{"formula": "gaseous Zr(MeCp)", "case": "name: (methylcyclopentadienyl)zirconium", "xc": "ωB97M-V//ωB97X-D3(BJ)", "remark": "a ground state's spin is unsure", "Zr 4d share of the orbital emptied by vertical ionization [%]": 81, "C 2p share of the orbital emptied by vertical ionization [%]": 8, "Zr 5s share of the orbital emptied by vertical ionization [%]": 7, "root-mean-square radius of the orbital emptied by vertical ionization [Å]": 1.7}
{"formula": "gaseous Zr(OH)3", "case": "name: trihydroxozirconium", "xc": "ωB97M-V//ωB97X-D3(BJ)", "Zr 4d share of the orbital emptied by vertical ionization [%]": 62, "Zr 5s share of the orbital emptied by vertical ionization [%]": 34, "root-mean-square radius of the orbital emptied by vertical ionization [Å]": 1.6}
{"formula": "gaseous ZrI", "case": "name: zirconium monoiodide", "xc": "ωB97M-V//ωB97X-D3(BJ)", "remark": "a ground state's spin is unsure", "Zr 4d share of the orbital emptied by vertical ionization [%]": 90, "I 5p share of the orbital emptied by vertical ionization [%]": 4, "share of the orbital emptied by vertical ionization that lies outside the free atoms' occupied shells [%]": 6, "root-mean-square radius of the orbital emptied by vertical ionization [Å]": 1.5}
{"formula": "gaseous ZrI3", "case": "name: zirconium triiodide", "xc": "ωB97M-V//ωB97X-D3(BJ)", "Zr 4d share of the orbital emptied by vertical ionization [%]": 77, "Zr 5s share of the orbital emptied by vertical ionization [%]": 17, "share of the orbital emptied by vertical ionization that lies outside the free atoms' occupied shells [%]": 5, "root-mean-square radius of the orbital emptied by vertical ionization [Å]": 1.5}